Computed values

YCoO3 in P21/m, element: O, temperature: 1200, vacancies: 2 | PET-MAD, by classical dynamics | base-10 logarithm of the oxygen ion conductivity (or its upper limit) at 1200 K with 2% vacancies on the oxygen sublattice from molecular dynamics using a universal machine-learning potential -0.81 S/cm | Arrhenius barrier E_act for O diffusion at a vacancy fraction of 2% on O sites, by MD with a universal ML force field 0.54 eV